DFT results

We ran r2SCAN+rVV10 on HfCoNiSi2 (space group I-4m2) and found that its net magnetic moment μ is 0.2 μB/atom.

When double perovskite Ba2LiOsO6 ((111) biaxial strain, ε = +1.5%) is calculated with DFT-PBE, the net magnetic moment μ is 0.1 μB/atom.

When TaCoW2 (space group F-43m) is calculated with DFT-PBEsol (remark: not the ground state), the net magnetic moment μ is 0.4 μB/atom.

When V3InO6 (space group R3) is calculated with DFT-PBEsol, the net magnetic moment μ is 0.6 μB/atom.

When AgFeO2 (space group Cmcm) (+1% uniaxial strain along [100]) is calculated with r2SCAN+rVV10, the net magnetic moment μ is 0.0 μB/atom.

When FeCoB2 (space group Pmc2_1) is calculated with DFT-PBE, the net magnetic moment μ is 0.3 μB/atom.

We ran DFT-PBEsol on MnFePtPd9 (space group P3m1) and found that its net magnetic moment μ is 0.8 μB/atom.

When Fe2Pt3Ni3 (space group P-4m2) ((001) biaxial strain, ε = -1%) is calculated with DFT-PBE, the net magnetic moment μ is 1.2 μB/atom.

When CrFeHgZn (space group P4mm) (at p = 8 GPa) is calculated with DFT-PBE (remark: not the ground state), the net magnetic moment μ is 1.4 μB/atom.

We ran DFT-PBEsol on cubic perovskite LaCrO3 (constrained to the LaVO3 lattice) and found that its net magnetic moment μ is 0.6 μB/atom.

We ran DFT-PBE on MnNiSe2 (space group P-3m1) (at p = 2.5 GPa) and found that its net magnetic moment μ is 0.8 μB/atom.

When YCoS3 (space group Pm-3m) is calculated with DFT-r2SCAN (remark: doubtful), the net magnetic moment μ is 0.3 μB/atom.

When Fe3Pt2Pd3Cu4 (space group P2/m) is calculated with DFT-PBEsol (remark: not the ground state), the net magnetic moment μ is 0.9 μB/atom.

We ran DFT-PBE on Cu3ZnO4 (space group Imm2) and found that its net magnetic moment μ is 0.1 μB/atom.

When K3SbFe2O6 (space group C2/m) is calculated with DFT-r2SCAN, the net magnetic moment μ is 0.0 μB/atom.

We ran DFT-PBEsol on Ni2AlO4 (space group Fd-3m) and found that its net magnetic moment μ is 0.4 μB/atom.